{"compound": "ScIn₃S₆(0 1 0)", "space_group": "P2₁/m", "system": "3.8 Å thick film", "method": "vdW-DF2", "ionization potential [eV]": 6.72}
{"compound": "MgLaNiAl", "space_group": "Cmc2₁", "method": "HISS+SOC", "theoretical band gap E_g [eV]": 0.00}
{"compound": "Ba2TiO4", "space_group": "P21/c", "system": "Br substituting for O (site 1 of 4), 1 in 16", "method": "M05", "theoretical max. energy gap near E_F [eV]": 3.666, "theoretical E_gap (HOMO-LUMO) [eV]": 2.411, "total spin moment per cell [μB]": 1, "largest single-site spin moment (m_max) [μB]": 0.583}
{"compound": "Y₆ZnSe₅(0 1 0)", "space_group": "C2/m", "system": "18.2 Å thick film", "method": "LDA", "density of states within about 0.2 eV of the Fermi energy [states/eV per atom]": 0.411}
{"compound": "Pu₄Bi₃Sb", "space_group": "Pm3̄m", "method": "GGA-PBEsol", "density [g/cm3]": 11.63, "average distance from each atom to its closest neighbor [Å]": 3.134, "a [Å]": 6.267, "avg. distance from Bi to its 6 NNs [Å]": 3.134, "avg. distance from Sb to its 6 NNs [Å]": 3.134}
{"compound": "BaYPt₂P₂(112̄0)", "space_group": "P3̄m1", "system": "8.2 Å thick film", "method": "HSE06", "remark": "doubtful", "density of states within about 0.2 eV of the Fermi energy [states/eV per atom]": 0.478}
{"compound": "VNi", "space_group": "P4/nmm", "system": "substitutional Co on the Ni site (Co_{Ni}), 1-in-16 replacement", "method": "r²SCAN", "density of states within about 0.4 eV of the Fermi energy [states/eV per atom]": 0.847}
{"compound": "mitrofanovite Pt₃Te₄", "system": "substitutional Ga on the Pt site (Ga_{Pt}) (next to 3 Pt and 3 Te), 1-in-12 replacement", "method": "r²SCAN", "a [Å]": 4.020, "unit-cell edge length c [Å]": 36.98, "⟨d_NN⟩ (dopant site, 6-fold coordination) [Å]": 2.709, "relative variation of the volume per atom [%]": 0.666}
{"compound": "HgZn₂S₂Se", "space_group": "P3m1", "method": "r2SCAN+SOC", "theoretical band gap E_g [eV]": 0.95}
{"compound": "Ce₂Si₇(1 1 0)", "space_group": "Cmmm", "system": "22.8 Å thick film", "method": "r2SCAN+SOC", "remark": "doubtful: it includes the strain energy of another functional's geometry", "surface formation energy [J/m²]": 1.05}
{"compound": "NbVW₂Ti₄C₈", "space_group": "C2/m", "method": "r²SCAN", "density of states within about 0.4 eV of the Fermi energy [states/eV per atom]": 0.357, "enthalpy of mixing ΔH_mix from the R3̄m end members NbWTi₂C₄ and VWTi₂C₄ [meV per atom]": 6.508}
{"compound": "CsMgInAs2", "space_group": "C2/m", "method": "PET-MAD-S 1.6 (machine-learned potential)", "bulk elastic modulus [GPa]": 24}
{"compound": "In₃As₂Sb", "space_group": "P3̄m1", "method": "GGA-PBEsol", "a [Å]": 4.029, "unit-cell edge length c [Å]": 10.33}
{"compound": "Y8ZnAl2", "space_group": "P-1", "system": "Lu substituting for Y (next to 2 Al, 10 Y and 1 Zn), 1 in 24", "method": "BLYP", "remark": "doubtful: it includes the strain energy of another functional's geometry", "ΔE_sub [eV]": 0.12}
{"compound": "strontium orthostannate", "space_group": "P4₂/ncm", "system": "substitutional Zn on the Sn site (Zn_{Sn}), 1-in-4 replacement", "method": "PBEsol+SOC", "remark": "doubtful: the moment doesn't fit the electron count, so bands are partly filled on this k-mesh", "total spin moment per cell [μB]": 1.781, "largest single-site spin moment (m_max) [μB]": 0.299, "largest magnitude of the atomic orbital moment μ_L [μB]": 0.013}
{"compound": "CaMg₅AlGa", "space_group": "C2/c", "method": "HSE03", "remark": "doubtful: the cell and its end members may not have kept one structure", "enthalpy of mixing ΔH_mix from the Immm end members CaMg₅Ga₂ and CaMg₅Al₂ [meV per atom]": 7.304}
{"compound": "BeCdSSe(112̄0)", "space_group": "P3m1", "system": "9.5 Å thick film", "method": "PBEsol+D3(BJ)", "ionization potential [eV]": 5.42}
{"compound": "MnF2", "space_group": "Pbcn", "method": "PBEsol+DMFT", "long-time d-shell moment in the paramagnet (maximum over sites) [μB]": 4.920, "highest instantaneous on-site magnetic moment of the d electrons [μB]": 4.928}
{"compound": "Hf5TiC6", "space_group": "P-3m1", "method": "HSE06", "density of states within about 0.4 eV of the Fermi energy [states/eV per atom]": 0.102}
{"compound": "Ti5Sb3", "space_group": "I4/mcm", "system": "(101) surface, 12.0 Å film", "method": "GGA-PBEsol", "surface formation energy [J/m²]": 1.10}
{"compound": "Fe₂PtAl₃(1 1 0)", "space_group": "P4/mmm", "system": "8.2 Å thick film", "method": "LDA", "magnetic moment [Bohr magnetons per atom]": 0.37}
{"compound": "TaSn", "space_group": "P2₁3", "method": "HSE06", "theoretical band gap E_g [eV]": 0.00}
{"compound": "Zr6In2N", "space_group": "Fm-3m", "system": "O substituting for N, 1 in 4", "method": "GGA-PBEsol", "density of states within about 0.4 eV of the Fermi energy [states/eV per atom]": 0.955}
{"compound": "Ca₄Pd₂Au(101̄1)", "space_group": "R3̄m", "system": "12.7 Å thick film", "method": "r2SCAN+SOC", "theoretical band gap E_g [eV]": 0.00}